Computed values

According to PBEsol, the (10-10) face of C1 Mo3 P2 (R32) (9.4 Å film) has a work function of 4.4 eV. According to PBEsol, a nanosheet of In6 S2 Se3 Te1 has a CBM depth below vacuum of 4.6 eV. At the r2SCAN level, the (110) surface of SiO2 (C2221) (4.3 Å film) shows a CBM depth below vacuum of 2.3 eV. As measured, SiO2 (amorphous) has an electron affinity of 0.9 eV (300 K, approximate). At the r2SCAN level, Pb_{Bi} in a sheet of Bi1 Sb1 Te3 (1 in 4) shows a work function of 5.2 eV.